Crystal, Space group, System, Theory, Remark, Result
MoSSe, -, "Bi_Mo (next to 4 S and 2 Se) in a sheet, Bi doping level: 12.5%", r2SCAN, -, thickness between the outermost atoms 3.370 angstrom; average bond length at the dopant site (6 nearest neighbors) 2.753 angstrom; change in the in-plane area per atom 7.329 %
GeSb2Te4, -, "neutral Sb-on-Te antisite (next to 3 Ge and 3 Sb) in a sheet, 28-atom cell", PBE, -, thickness between the outermost atoms 11.15 angstrom; average outward movement of the atoms coordinating the defect site -0.058 angstrom; maximum host-atom displacement 0.163 angstrom
Ge2SSe, -, "neutral Se-on-Ge antisite (next to 1 S and 2 Se) in a sheet, 32-atom cell", PBEsol, -, thickness between the outermost atoms 2.779 angstrom; average outward movement of the atoms coordinating the defect site 0.026 angstrom; maximum host-atom displacement 0.432 angstrom
BAs, "P6₃/mmc, hexagonal", "2D slab, 3-layer", rev-vdW-DF2, doubtful, thickness between the outermost atoms 7.399 angstrom